Crystal  System  Method  Remark  Result
a free-standing (101) film of 6 cation layers cut from polar orthorhombic (Pca21) ZrO2  polar axis c, with 3 H2O taken up on each face and 1 × (H⁺ taken off on the positive face and H⁺ added on the negative face) per 37 Å² cell  HSE06 on r²SCAN+rVV10 geometries  not checked against measurements; the bare film is only metastable  energy change per cell on H₂O uptake, relative to the bare film (negative if favourable) -7.990 eV
vacuum-separated Hf₀.₅Zr₀.₅O₂ (111) slab containing 5 cation planes and constructed from the nonpolar orthorhombic structure (space group Pbcn)  indexing cell 4.9 × 5.7 × 5.2 Å, alternate-plane Hf/Zr order, substitution per face: 2 × (2 F for one O) per 48 Å²  r²SCAN on r²SCAN+rVV10 geometries  not checked against measurements; the bare film is only metastable  ΔE per O → 2 F exchange vs. the bare slab (HF in, H₂O out, negative if favorable) -2.534 eV
substrate-free HfO₂ film with a thickness of 8 cation layers, cut parallel to the (011) plane of the polar Pca21 crystal  polar axis along c, 1 H₂O adsorbed on each surface per 37 Å² cell  one-shot HSE06 on r²SCAN+rVV10 orbitals and geometries  the same calculation in r2SCAN+rVV10 missed its lab check; includes the effect of the field from its faces' net charge; the bare film is only metastable; it may have no barrier to the lower form; only metastable  E_ads per H₂O on the clean slab (negative if exothermic) -1.865 eV